First-principles data

low-density amorphous structure of InGaZnO₄ at 4.75 grams per cubic centimetre, O atom (bonded to 2 Ga and 1 Zn; 2.91 Å from the defect) at an O vacancy holding one H (charge -1; as H on metal; the missing O was bonded to 2 In and 1 Zn; nearest metals In at 2.1 Å, In at 2.1 Å, Zn at 2.2 Å, Zn at 2.7 Å and Zn at 3.6 Å) / DFT-r2SCAN (remark: not checked against measurements; a learned potential made the glass; metals trap two of the electrons, and in HSE06 such forms are almost never as stable as charge +1; without the cell's charged background, about 0.2 eV higher per unit of positive charge; with the core hole its sign may differ) / initial-state O 1s core-level shift (CLS) from the mean O binding energy in the defect-free film: 0.21 eV / initial-state O 1s core-level binding energy shift relative to the same atom in the defect-free structure: -0.32 eV